Calculated properties

Within r²SCAN, FeGa$_4$Al (I4/mcm, no. 140) is found to have a shear modulus μ of 51 GPa and an elastic modulus (E) of 129 GPa. Bi$_8$MoAs$_7$S$_{24}$ (P1, no. 1) was studied in r2SCAN+rVV10, where its shear modulus μ equals 18 GPa and its elastic modulus (E) equals 43 GPa. Within r²SCAN, Sr2SiO4 (Pnma) is found to have a shear modulus μ of 39 GPa and an elastic modulus (E) of 102 GPa. cubic antiperovskite Mg$_3$AsN was studied in r²SCAN, where its shear modulus μ equals 80 GPa and its elastic modulus (E) equals 188 GPa.